tetragonal CaLi2SiS4 [I-42m, tetragonal] by GGA-PBEsol (remark: without LO-TO splitting) -> maximum zone-center phonon frequency (no LO-TO splitting) 514 1/cm
TaNb2MoP4 [P3m1], on the lattice of TaW2MoP4 by GGA-PBEsol -> average DOS within approximately ±0.2 eV of the Fermi level 0.311 states/eV per atom
tetragonal PdNiRh4La2B2 [I4/mmm, tetragonal] by r2SCAN+rVV10+SOC -> atomic volume 15 A^3/atom
tetragonal ordered Cs1.5Rb0.5S [P-4m2, tetragonal] by r²SCAN -> hole effective mass (harmonic mean over directions) 2.230 m0